vdW-DF2 gives SiMeCl3 adsorbed on Ru(0001), with a quarter layer of O in hcp hollows (2×2) (coverage 0.99 per nm², intact) (remark: not checked against measurements; at best metastable, as a reacted form is lower in r2SCAN+rVV10) an adsorption energy, defined as E(adsorbate/surface) − E(surface) − E(free adsorbate) of -0.55 eV.